DFT (r2SCAN) gives W substituting for Nb in rhombohedral KNbO3 (space group R3m) (25% W) (remark: doubtful: the moment doesn't fit the electron count, so bands are partly filled on this k-mesh) a calculated widest gap near the Fermi level of 1.685 eV and a calculated gap between filled and empty levels of 0.000 eV. PW91 gives a substitutional O impurity at the N site (O_N) (next to 3 Ge) in Ge₃Si₃N₈ (space group #174) (O doping level: 6.25%) a calculated widest gap near the Fermi level of 2.649 eV and a calculated gap between filled and empty levels of 0.000 eV.